Calculated properties

crystal & symmetry & theory & permittivity at 633 nm (ε1) & permittivity at 633 nm (ε2) \\
\hline
AlFe$_{6}$Ti & P4/mmm & r2SCAN & -3.7 & 25 \\
Zn$_{2}$CuZr$_{3}$ & P4/mmm & r2SCAN & 0.89 & 24 \\